Computed values

Within r²SCAN, orthorhombic TaVCoB₅ in Amm2 is found to have a net moment of 0.00 μB per atom.
Within r²SCAN, Cs3AgSe2 in R-3c is found to have a net moment of 0.00 μB per atom.
orthorhombic MgH₂P₂O₅ in Ama2 was studied in PBE, where its net moment equals 0.00 μB per atom.
Within r²SCAN+rVV10, Ba₃AsI₃ perovskite is found to have a net moment of 0.00 μB per atom.
tetragonal PrCo₂Ge₂ in I4/mmm was studied in PBE (remark: 4f moments left out), where its net moment equals 0.00 μB per atom.
Within HSE06, hexagonal NaCaAs in P6̄2m is found to have a net moment of 0.00 μB per atom.
(NH2S2Cl)2(S2Cl2)(Cl2)2 in C2 was studied in r²SCAN+rVV10, where its net moment equals 0.00 μB per atom.
rhombohedral YBO₃ in R32 was studied in r²SCAN, where its net moment equals 0.00 μB per atom.
RbTl4Cl5 in C2/m was studied in r²SCAN+rVV10, where its net moment equals 0.00 μB per atom.
Sc2Ni2Sn in P4/mbm was studied in r²SCAN, where its net moment equals 0.00 μB per atom.
Within r²SCAN, triclinic PbF₃ in P1 is found to have a net moment of 0.00 μB per atom.
Within HSE06, rhombohedral ArBeB₂O₃F₂ in R32 is found to have a net moment of 0.00 μB per atom.
BiIr2SbS2 in P21 was studied in r²SCAN+rVV10, where its net moment equals 0.00 μB per atom.
Within r²SCAN, tetragonal Zr₂Co₂In in P4/mbm is found to have a net moment of 0.00 μB per atom.
orthorhombic NbMoF₈ in Cmmm was studied in r²SCAN, where its net moment equals 0.00 μB per atom.
Within PBE, GdCu3S3 in R-3 is found to have a net moment of 0.00 μB per atom.